Task: estimate the r2SCAN+rVV10 result for Sr2Cu2Cl7 (C2/m).
Answer: μ_0M_s 0.037 T